Simulation summary

Formula & Space group & Functional & Result \\
\hline
CrP4O12 & P21 & r2SCAN+U & density of states effective mass for electrons 16 m0; N_c at room temperature 1.6e+21 per cm³; energy of the next same-spin conduction band above the lowest conduction band 0.00 eV; opposite-spin CB edge relative to the overall CB minimum 2.22 eV; hole effective mass m_h* 14 m0; hole density-of-states effective mass 8.0 m0 \\
AlPSe4 & No. 23 & r2SCAN+rVV10 & density of states effective mass for electrons 0.75 m0; N_c at room temperature 1.6e+19 per cm³; energy difference between the first and second conduction bands 1.64 eV; hole effective mass m_h* 1.6 m0; hole density-of-states effective mass 2.4 m0; effective density of states in the valence band at room temperature 9.1e+19 per cm³ \\
LaYGeCl2 & No. 156 & r2SCAN+rVV10 & density of states effective mass for electrons 1.1 m0; N_c at room temperature 3e+19 per cm³; energy difference between the first and second conduction bands 1.82 eV; hole effective mass m_h* 1.5 m0; hole density-of-states effective mass 3.2 m0; effective density of states in the valence band at room temperature 1.5e+20 per cm³ \\
HfTa(PO4)3 & R3c & DFT (r2SCAN) & density of states effective mass for electrons 6.9 m0; N_c at room temperature 4.6e+20 per cm³; energy difference between the first and second conduction bands 0.00 eV; hole effective mass m_h* 6.5 m0; hole density-of-states effective mass 15 m0; effective density of states in the valence band at room temperature 1.4e+21 per cm³ \\
CsPbTmBr6 & No. 149 & r2SCAN+rVV10 & density of states effective mass for electrons 2.4 m0; N_c at room temperature 9.5e+19 per cm³; energy difference between the first and second conduction bands 0.11 eV; hole effective mass m_h* 6.8 m0; hole density-of-states effective mass 6.5 m0; effective density of states in the valence band at room temperature 4.1e+20 per cm³ \\
Rb2TlIrO4 & No. 119 & DFT (r2SCAN) & density of states effective mass for electrons 1.8 m0; N_c at room temperature 5.9e+19 per cm³; energy of the next same-spin conduction band above the lowest conduction band 3.79 eV; opposite-spin CB edge relative to the overall CB minimum 0.43 eV; hole effective mass m_h* 4.1 m0; hole density-of-states effective mass 3.7 m0 \\
Sr2Sc2O5 & No. 123 & DFT (r2SCAN) & density of states effective mass for electrons 0.78 m0; N_c at room temperature 1.7e+19 per cm³; energy difference between the first and second conduction bands 2.68 eV; hole effective mass m_h* 1.3 m0; hole density-of-states effective mass 2.4 m0; effective density of states in the valence band at room temperature 9.1e+19 per cm³ \\
KPbGaF6 & No. 149 & DFT (r2SCAN) & density of states effective mass for electrons 1.2 m0; N_c at room temperature 3.4e+19 per cm³; energy difference between the first and second conduction bands 2.38 eV; hole effective mass m_h* 7.3 m0; hole density-of-states effective mass 11 m0; effective density of states in the valence band at room temperature 9.7e+20 per cm³ \\